## a-InGaZnO₄ model prepared by cooling at 270 K/ps, Zn atom (bonded to 5 O; 3.74 Å from the defect) at an O vacancy (charge 0; the missing O was bonded to 1 In, 2 Ga and 1 Zn; nearest metals Ga at 1.5 Å, Zn at 1.7 Å, Ga at 2.4 Å, In at 2.5 Å and In at 3.5 Å)
HSE06 on r²SCAN geometries results
remark: such values missed their lab check; a learned potential made the glass
⁶⁷Zn NMR quadrupolar coupling parameter C_Q: 23.5 MHz